formula  case  theory  remark  net Ir growth per cycle (300 °C) [atoms/nm²]
thermal ALD of Ir on Ir(111) from Ir(EtCp)(cod), then O2, then CH3OH  doses: 10 Pa for 2 s then 100 Pa for 10 s then 100 Pa for 10 s, with 5 s purges, cod: 1,5-cyclooctadiene  a mean-field microkinetic model on rev-vdW-DF2 (worse than guessing on published processes)  this model missed its lab check; the model has no sink for the precursor's carbon, so any that stays limits growth; self-limited growth  0.39